According to DFT-PBE, ordered Hf<sub>0.5</sub>Ti<sub>0.5</sub>S<sub>2</sub> (No. 65) (+4.5% biaxial strain in the (001) plane, other dimensions held) (remark: doubtful: the gap is so narrow that the bands may be inverted) has a hole effective mass (harmonic mean over directions) of 0.263 mₑ.